Computed values

Crystal & Symmetry & Theory & Remark & net spin moment [μ_B/atom] \\
\hline
CaCdO2 & R-3m, rhombohedral & r²SCAN+rVV10 & - & 0.00 \\
Re4Os2Ir & P2_1/m, monoclinic & r²SCAN & - & 0.00 \\
La2Ti5O13 & C2 & r²SCAN & - & 0.00 \\
Cs3NiO3 & P2_1/c, monoclinic & r²SCAN+U & the magnetic order is undecided & 0.00 \\
CaNd2NS2 & P-3m1, trigonal & r²SCAN & 4f moments left out & 0.00 \\
Nb6V3O11 & R-3m & r²SCAN+U & - & 0.00 \\
BiVO4 (bismuth vanadium tetraoxide) & Pnc2, orthorhombic & r²SCAN & - & 0.00 \\
V6IrSi & F4_132, cubic & r²SCAN & - & 0.00 \\
Li2PtH3 & Immm, orthorhombic & r²SCAN & - & 0.00 \\
BN (boron nitride) & Pm, monoclinic & r²SCAN & - & 0.00 \\
SrNdGaGeO6 & P-1 & r²SCAN & 4f moments left out & 0.00 \\
BaGa2H & P3m1, trigonal & PBEsol & - & 0.00 \\
CaCdSi2As4 & I-4 & r²SCAN+rVV10 & - & 0.00 \\
Ba5Bi6O18 & P321, trigonal & r²SCAN & - & 0.00 \\
W2B (tungsten hemiboride) & I4/mcm, tetragonal & r²SCAN & - & 0.00 \\
LaNF & C2/m, monoclinic & r²SCAN & - & 0.00 \\
ZrHg3 & Pm-3m & r²SCAN & - & 0.00 \\
Tl2Ti2O7 & P2_1/c, monoclinic & r²SCAN & - & 0.00 \\
Nb7MoC8 & Fm-3m, cubic & r²SCAN & - & 0.00 \\
ordered MgTe0.5Se0.5 & P6_3/mmc, hexagonal & r²SCAN+rVV10 & - & 0.00 \\
Bi2O2Se (bismuth oxyselenide) & I4/mmm, tetragonal & r²SCAN & - & 0.00 \\
CeOBr2 & P6_3/mmc, hexagonal & HSE06+D3 & - & 0.00 \\
BaPbMnReO6 & Imm2, orthorhombic & r²SCAN & - & 0.00 \\
hexagonal Li2O2 & P63/mmc & PBE0 & - & 0.00 \\